Calculated properties

gas-phase dissociative ionization e⁻ + MeOCH2CH2OMe → CH3OCH2CH2⁺ (rearranged) + OCH3 + 2 e⁻, parent molecule: 1,2-dimethoxyethane
functional: B2GP-PLYP-D3(BJ)//ωB97X-D3(BJ)
remark: this method's mean absolute error is over its lab check's limit
thermodynamic threshold energy at 0 K: 9.42 eV

2H-aluminium nitride, Si_N, charge +1, spin 1, about Cs symmetry, nucleus: N with 4 Al at 1.86 to 1.89 Å, 3.05 Å from the atom with the most spin
functional: PBEsol on HSE06 geometries
remark: the sign means little, as η is near 1
¹⁴N quadrupole coupling constant e²qQ/h: 0.41 MHz

initially clean TiN(100) with 5.6 F atoms added per nm², recoil ejection of TiF from the surface, kick along the outward normal to the group TiF as a whole, which has 5 Ti-N bonds to the surface and whose Ti lies 1.79 Å below the highest atom, 0.71 nm² cell at 0 K, one trajectory after a recoil of 8.993 eV
functional: r2SCAN molecular dynamics
spin magnetic moment within the atom-centered spheres of the TiF at 120.88 fs into the trajectory: 1.85 Bohr magnetons

adsorbed SiH₃(NiPr₂) on bare Pt(111), coverage 0.94 per nm², intact
functional: vdW-DF2
remark: the same calculation in r2SCAN+rVV10 missed its lab check; at best metastable, as a reacted form is lower in r2SCAN+rVV10
binding energy to the surface (negative if bound): -0.71 eV

a-InGaZnO (In:Ga:Zn = 2:3:1), O atom (bonded to 3 In and 1 Ga; 2.52 Å from the defect) at an O vacancy holding one H (charge -1; as H on metal; the missing O was bonded to 1 In and 2 Ga; nearest metals Ga at 2.0 Å, In at 2.1 Å, Ga at 2.2 Å, Ga at 2.6 Å and Ga at 3.4 Å)
functional: LAK on r2SCAN geometries
remark: such values missed their lab check; a learned potential made the glass; it may ionize in a larger cell; metals trap two of the electrons, and in HSE06 such forms are almost never as stable as charge +1; the sign means little, as η is near 1
¹⁷O C_Q: 2.95 MHz

Ir (Fm-3m), under a constant hydrostatic pressure of 4 GPa, in tension along [111], other stresses relaxed, stress and strain counted from the hydrostatic state
functional: r2SCAN
remark: past the first instability in r2SCAN
transverse strain perpendicular to the loading direction and to [1-10] at 10% tensile strain: -1.5 %
transverse strain perpendicular to the loading direction and to [1-10] at 12.5% tensile strain: -1.9 %
transverse strain perpendicular to the loading direction and to [1-10] at 15% tensile strain: -2.2 %
transverse strain perpendicular to the loading direction and to [1-10] at 17.5% tensile strain: -2.6 %
transverse strain perpendicular to the loading direction and to [1-10] at 20% tensile strain: -2.9 %
transverse strain perpendicular to the loading direction and to [1-10] at 22.5% tensile strain: -3.1 %

amorphous Al2O3 with 7.2 OH per nm², reaction O-H* + AlMe2(OiPr) → O-AlMe2* + iPrOH (AlMe2(OiPr) = isopropoxodimethylaluminium) at a full inhibitor layer of aniline (bound by aniline + OH* → C6H6N* + H2O; 4.5 per nm²), less one molecule per cell,, 1.11 nm² cell
functional: HSE06-D3(BJ)//r2SCAN+rVV10
remark: not checked against measurements; one patch of a glass that a learned potential made; the slab has a lower form
final-state energy with products adsorbed, relative to reactants at infinite separation: -0.88 eV
net reaction energy with reactants and products at infinite separation: 0.06 eV

the gas-phase dissociative ionization e⁻ + AlFCl → AlF + Cl⁺ + 2 e⁻
functional: r2SCAN-D4//ωB97X-D3(BJ)
remark: not checked against measurements
thermodynamic threshold energy at 0 K: 16.26 eV

a-InGaZnO (In:Ga:Zn = 1:3:2), Ga atom (bonded to 4 O; 3.34 Å from the defect) at interstitial H (charge +1; as a hydroxyl; nearest metals Zn at 2.4 Å, Ga at 2.4 Å, In at 2.7 Å, Zn at 3.1 Å and In at 3.1 Å)
functional: HSE06 on r2SCAN geometries
remark: such values missed their lab check; a learned potential made the glass
C_Q(⁷¹Ga): -21.6 MHz

the aqueous cleavage of the Si-N bond of Si(NH2)2F-NHSiH3 (a cluster model of silicon nitride) by H3PO4 with H3O⁺, 3 further explicit waters, etchant at 1 mol/L, its parts already together, associative path
functional: ωB97M-V/SMD//B3LYP-D4
remark: this method missed its lab check; the change with temperature is unreliable; probably overstates the barrier, as another protonated group would leave first; ωB97M-V's Si-N barriers are far below those from measured etch rates
maximum Gibbs energy rise from the reactants or any minimum to a later transition state at 80 °C: 45.4 kJ mol⁻¹
log10 of the reaction rate per bond in 1/s from the Eyring equation at 80 °C with the preassociated etchant complex at 1 M: 6.2
maximum Gibbs energy rise from the reactants or any minimum to a later transition state at 160 °C: 45.0 kJ mol⁻¹
log10 of the reaction rate per bond in 1/s from the Eyring equation at 160 °C with the preassociated etchant complex at 1 M: 7.5

platinum monosilicide (Pnma), Ge_Pt
functional: PBEsol
remark: not checked against measurements; the crystal distorts easily, so it may depend on the cell
defect formation energy relative to the lowest-energy Ge site at the Pt-rich limit where a native defect becomes spontaneous: 2.93 eV
defect formation energy relative to the lowest-energy Ge site at the Si-rich limit where a native defect becomes spontaneous: 1.01 eV
relative formation energy of Ge (most stable site = 0) at chemical potentials midway between the two limits: 1.97 eV

Zn(C₂H₅)* + H* → Zn* + C₂H₆* on the Mo(110) surface
functional: RPBE//rev-vdW-DF2
remark: this method puts whole depositions too far uphill
ΔE of reaction with adsorbates at infinite separation: 0.08 eV

copper (Fm-3m), brittle cleavage along a (111) sheet of Mg solutes occupying Cu lattice sites, 4.52 Mg per nm² or 1 per 4 primitive cells of the plane, neutral cell, cut between atomic planes 2.06 Å apart
functional: PBEsol on rescaled r2SCAN geometries
remark: not checked against measurements
relaxed work of separation W_sep (both surfaces combined): 2.78 J m⁻²

coherent epitaxial Zn film on Ru(0001), 1 monolayer
functional: r2SCAN+rVV10
Φ: 4.69 eV
shortest distance between the first layer and substrate Ru atoms: 2.67 Å
first-layer Bader charge per atom: 0.10 e
magnitude of the topmost atomic layer's Hirshfeld magnetic moment per atom (spin only): 0.00 Bohr magnetons

a shorted capacitor of tetragonal (P4mm) PbTiO3 (001) between Pt(001) electrodes, 17 cation planes thick, ending in PbO, fcc Pt strained to fit the film, abrupt single-domain model, with La in place of all the outermost cations at its top interface
functional: PBEsol on r2SCAN+rVV10 geometries
remark: not checked against measurements; carriers spilled into the film in r2SCAN+rVV10, so barriers and fields reflect a pinned band edge, not the interface; a band edge is near the Fermi level in r2SCAN+rVV10, so carriers may spill into the film; such voltages were far off in lab checks, mostly with the wrong sign
internal bias voltage at zero displacement field (top minus bottom electron barrier height): -0.49 V

AlH(CH₃)Cl_ad → Al(CH₃)Cl_ad + H_ad on Al-terminated γ-TiAl (110)
functional: harmonic transition-state theory on rev-vdW-DF2
remark: this method missed its lab check on barriers
log10(k1/s⁻¹), forward step, T = 200 °C: 13.0
log10(k1/s⁻¹), forward step, T = 300 °C: 13.1
log10(k1/s⁻¹), forward step, T = 400 °C: 13.1
common logarithm of the rate constant of the back reaction in s⁻¹ per site, at 300 °C and unit coverages: 8.4
log10 of the reactive uptake coefficient per gas-surface collision at T = 300 °C: 0.0

NH₂/NH-terminated amorphous Si₃N₄ (4.3 NH₂/nm², 4.3 NH/nm²), reaction Mo(CO)6 → MoC6O6(NH2)* (in which the surface's Si-N bond parts, with what it took from the surface in brackets) at a full inhibitor layer of butylamine (bound by BuNH2 → C4H11N*; 1.7 per nm²), less one molecule per cell,, 1.16 nm² cell, gas at 10 Pa
functional: transition-state theory on r2SCAN+rVV10
remark: not checked against measurements; its edge-sharing tetrahedra may be unusually reactive; one patch of a glass that a learned potential made; the slab has a lower form; with estimated vibrations
log10 A (s⁻¹), reaction from the adsorbed state, 250 °C: 10.6
decadic logarithm of the rate coefficient in s⁻¹ for reaction out of the adsorbed state at 250 °C: -1.4

bare (100)-oriented silicon surface with asymmetric dimers in a primitive (2×2) pattern, C atom (in CO; bonded to O, and to Si of the surface) of reacted Mo(CO)6 (split into C5MoO5 (on Si) and CO (on Si)), coverage 0.85 per nm²
functional: r2SCAN+rVV10
remark: other products may be lower
C-O bond distance: 1.14 Å
C–Si(surf) bond length: 1.85 Å
height h above the top non-H atom of the adsorbate-free slab: 1.0 Å

a single Ni adatom on monolayer 1T-HfS2
functional: r2SCAN+rVV10
remark: this method missed its lab check on barriers
minimum activation energy for surface diffusion by hopping: 1.006 eV

Ti₂Sn₃ (Cmce), r2SCAN structure, axes a < c < b
functional: r2SCAN with spin–orbit coupling + Boltzmann transport with a constant mean free path
remark: the same calculation in r2SCAN missed its lab check; the mean Hall coefficient's sign depends on the scattering that is assumed; so anisotropic that a polycrystal's value can lie far from the mean
initial slope dρ_H/dB of the ordinary Hall resistivity for B ∥ a at 295 K (negative if electron-like): 10.7 ×10⁻¹⁰ m³/C
ordinary Hall effect (OHE) coefficient in a weak b-axis magnetic field at 295 K (negative for electrons): 4.56 ×10⁻¹⁰ m³/C
low-field ordinary Hall coefficient RH at 295 K for B ∥ c: -4.17 ×10⁻¹⁰ m³/C
ordinary ⟨RH⟩ (295 K, B → 0, orientation average): 3.69 ×10⁻¹⁰ m³/C

anatase TiO2, (101) film at +0.5% biaxial strain, space group C2/m
functional: r2SCAN+rVV10
remark: not checked against measurements
fraction of O character at the top of the valence band: 0.97
Ti character of the CBM: 0.98

clean Si(001)-(2×1) under −1.5% biaxial strain, reaction P (second layer) + Si (top layer) → P (top layer) + Si (second layer) (direct exchange between the top two layers; the two bonded atoms swap places directly, with no adatom or vacancy to help), 2.29 nm² cell
functional: r2SCAN+rVV10
remark: not checked against measurements; a higher saddle may lie on the way; its electronic state is in doubt
forward reaction barrier, Ea,fwd: 1.31 eV
Ea,rev: 2.05 eV
ΔE‡_overall, largest rise from any state to a subsequent one: 1.31 eV

argutite (germanium(IV) oxide), As_Ge
functional: HSE06
remark: this charge state isn't settled
dNN(As–O) at q = +1: 1.83 Å
As displacement from the ideal lattice site, charge state +1: 0.00 Å
dNN(As–O) at q = -1: 2.03 Å
As displacement from the ideal lattice site, charge state -1: 0.00 Å

gas-phase reaction ReCp(vtms)(CO)2 → ReCp(vtms)(CO) + CO, vtms: vinyltrimethylsilane
functional: a collision-limit estimate on r2SCAN-D4//PBE0-D3(BJ)
remark: not checked against measurements
log₁₀ of the upper-bound high-pressure-limit rate coefficient in s⁻¹ at 200 °C: -9.4
log₁₀ of the upper-bound high-pressure-limit rate coefficient in s⁻¹ at 300 °C: -4.7
log₁₀ of the upper-bound high-pressure-limit rate coefficient in s⁻¹ at 400 °C: -1.4